Calculated properties

Ni2AlO5B [#55] | r²SCAN+U | avg. Bader charge (Ni): 1.34 e | avg. Bader charge (Al): 2.59 e | avg. Bader charge (B): 2.41 e | avg. Bader charge (O): -1.54 e
K3IBr6 [#14] | r²SCAN+rVV10 | avg. Bader charge (K): 0.85 e | avg. Bader charge (I): 0.77 e | avg. Bader charge (Br): -0.56 e
Bi3Y4As [#65] | r²SCAN+rVV10 | avg. Bader charge (Y): 1.73 e | avg. Bader charge (Bi): -1.68 e | avg. Bader charge (As): -1.89 e
Cr3Sr5O12F [#173] | r²SCAN+U | avg. Bader charge (Sr): 1.67 e | avg. Bader charge (Cr): 2.07 e | avg. Bader charge (O): -1.14 e | avg. Bader charge (F): -0.87 e
ScK3Ge2O7 [#194] | r²SCAN | avg. Bader charge (K): 0.85 e | avg. Bader charge (Sc): 2.17 e | avg. Bader charge (Ge): 2.45 e | avg. Bader charge (O): -1.38 e
Zn11RhHf [#12] | r²SCAN | avg. Bader charge (Hf): 1.53 e | avg. Bader charge (Rh): -0.97 e | avg. Bader charge (Zn): -0.05 e
SnNiMg [#62] | r²SCAN | avg. Bader charge (Mg): 1.56 e | avg. Bader charge (Ni): -0.95 e | avg. Bader charge (Sn): -0.61 e
MgYGe [#62] | r²SCAN | avg. Bader charge (Y): 1.47 e | avg. Bader charge (Mg): 1.43 e | avg. Bader charge (Ge): -2.91 e